Formula; Space group; Theory; Result
BaRh2SnGe; I4mm; DFT-r2SCAN; "minimum rhodium–germanium bond distance d_min 2.43 angstrom; minimum rhodium–tin bond distance d_min 2.61 angstrom; minimum barium–germanium bond distance d_min 3.50 angstrom"
Cs3Pa4O12 (cesium protactinium oxide); Im-3m, No. 229; DFT-r2SCAN; "minimum protactinium–oxygen bond distance d_min 2.19 angstrom; minimum cesium–oxygen bond distance d_min 3.07 angstrom"
La4RuSeS2; P2/m, No. 10; r2SCAN+rVV10; "La 5d orbital occupancy per atom 2.0; occupied La 5d band center relative to the Fermi level -2.94 eV; La 4f orbital occupancy per atom 0.2; occupied La 4f band center relative to the Fermi level -2.24 eV; Ru 4d orbital occupancy per atom 7.4; occupied Ru 4d band center relative to the Fermi level -1.91 eV"
RbCaCoBr5 (rubidium calcium cobalt bromide); C2/c, No. 15; r2SCAN+U+rVV10 shifted to the HSE06 gap; "optical absorption edge at 1 μm⁻¹ (direct transitions only) 4.41 eV; calculated absorption edge offset above Eg 0.02 eV; optical absorption edge at 10 μm⁻¹ (direct transitions only) 4.55 eV; α_direct at λ = 589 nm 0.00 per μm; theoretical maximum power conversion efficiency of a 0.5 μm thick solar cell from direct absorption 0.0 %"
Co-Ir-Pt compound Co3Ir2Pt2; C2/m, No. 12; DFT-r2SCAN; "⟨q_Bader⟩(Co) 0.54 e; ⟨q_Bader⟩(Ir) -0.31 e; ⟨q_Bader⟩(Pt) -0.50 e"
LaCo5Si3 (lanthanum cobalt silicide); Cmcm, No. 63; DFT-r2SCAN; "modulus of elasticity in shear 64.0 GPa; Young's modulus 167 GPa; Poisson's coefficient ν 0.31; D_calc 6.80 g/cm3; K 144 GPa; universal anisotropic index 1.5"
CsMn4S8 (cesium manganese sulfide); R-3m, No. 166; r2SCAN+rVV10; "EFG tensor eigenvalue Vzz for Cs -11.0 ×10²¹ V/m²; ηQ(Cs) 0.00; size of the Cs NMR quadrupolar coupling CQ 0.916 MHz; highest-frequency Cs NQR line 0.196 MHz"
SrBi3Fe3TiO12; R3, No. 146; r2SCAN+U; "Bi 6s orbital occupancy per atom 1.8; centre of gravity of the occupied Bi 6s states with respect to the top of the valence band -8.27 eV; Bi 6p orbital occupancy per atom 1.3; centre of gravity of the occupied Bi 6p states with respect to the top of the valence band -3.50 eV; Fe 3d orbital occupancy per atom 5.7; centre of gravity of the occupied Fe 3d states with respect to the top of the valence band -5.48 eV"
Tl2GdP2S7; C2/m; r2SCAN+rVV10; "distance to the convex hull 0.0 meV/atom; cohesive energy per atom 4.02 eV atom⁻¹; D_calc 4.75 g/cm3; formation energy per atom including spin-orbit coupling -0.854 eV atom⁻¹"
Hf-Rh-Sn compound Hf2Rh3Sn; P-3m1, No. 164; DFT-r2SCAN; "dip position in the reflection spectrum 520 nm; reflectance at the dip 37 %"
Y5GaSe4 (yttrium gallium selenide); I4/m, No. 87; DFT-r2SCAN; "R at λ = 450 nm 31 %; R at λ = 550 nm 32 %; R at λ = 633 nm 36 %; R at λ = 650 nm 38 %"
Zr4C2Se; R-3m; DFT-r2SCAN; "EFG tensor eigenvalue Vzz for C 0.13 ×10²¹ V/m²; ηQ(C) 0.00; EFG tensor eigenvalue Vzz for Se 7.86 ×10²¹ V/m²; ηQ(Se) 0.00"
Ca-Ag-In compound CaAgIn; Imm2, No. 44; DFT-r2SCAN; "ħω_p (intraband, unscreened) 4.15 eV; minimum principal-axis bare plasma energy ħω_p,min 3.13 eV; ħω of the lowest plasmon 10.74 eV; localised surface plasmon Q factor (−ε1/ε2) for 633 nm light 0.52; total solar absorptance of an opaque surface 37 %; VLT (10 nm film) 27 %"
AsSe5; Cm, No. 8; r2SCAN+rVV10; "interband imaginary permittivity ε″ at 0.5 eV 14; interband imaginary permittivity ε″ at 0.75 eV 15; interband imaginary permittivity ε″ at 1 eV 13; interband imaginary permittivity ε″ at 1.25 eV 8.6; interband imaginary permittivity ε″ at 1.5 eV 7.3; interband imaginary permittivity ε″ at 2 eV 14"
Sc3Cu4Ge2Si2; Immm, No. 71; DFT-r2SCAN; "Sc 3d partial density of states at the Fermi level per eV per Sc atom 0.39; Cu 3d partial density of states at the Fermi level per eV per Cu atom 0.074; Ge 4s partial density of states at the Fermi level per eV per Ge atom 0.014; Ge 4p partial density of states at the Fermi level per eV per Ge atom 0.22; Si 3p partial density of states at the Fermi level per eV per Si atom 0.082"
Ca5Po4Se; Immm; r2SCAN+rVV10; "distance to the convex hull 28 meV/atom; cohesive energy per atom 4.10 eV atom⁻¹; D_calc 5.68 g/cm3; formation energy per atom including spin-orbit coupling -1.654 eV atom⁻¹"